We ran transition-state theory on optB88-vdW//r²SCAN+rVV10 on the reaction RuCp2 → C10H9Ru* + H* (by C-H scission; RuCp2 = bis(cyclopentadienyl)ruthenium) on clean Ru(0001) surface (1.01 nm² cell, gas at 10 Pa) (remark: r2SCAN+rVV10 missed its lab check on sticking probabilities; a higher saddle may lie on the way; crowded by its periodic images; the adsorbed molecule has a nearly broken bond) and found that its Arrhenius activation energy of the reaction from the adsorbed state (250 °C) is 0.53 eV and its log10 of the rate constant of the reaction from the adsorbed state in s⁻¹ (250 °C) is 7.4.
When CrB-type ZrAl (space group Cmcm) is calculated with RPBE (remark: not checked against measurements), the Fermi surface area summed over both spins is 23.2 Å⁻², the mean Fermi velocity is 4.84 ×10⁵ m/s and the density of states at the Fermi level is 0.660 states/(eV atom).
We ran ωB97M-V/SMD//B3LYP-D4 with 12 explicit outer waters and a learned potential's vibrations on the aqueous conversion of [Cu(NH3)(H2O)2]⁺ (T-shaped, singlet) to [Cu(NH3)(H2O)3]⁺ (seesaw, singlet) (balanced by liquid water) (remark: not checked against measurements; unsure by about 10 kJ/mol) and found that its standard Gibbs energy change at 25 °C is 13.0 kJ/mol.
When the reaction Cr* + BCl3(g) → [1 B in Cr's place]* + CrCl3(g) at a top Cr atom (originally bonded to 5 O) on bare Cr2O3(01-12) surface (1.32 nm² cell) is calculated with RPBE//r²SCAN+rVV10 (remark: not checked against measurements), the reaction energy of the conversion is 0.68 eV.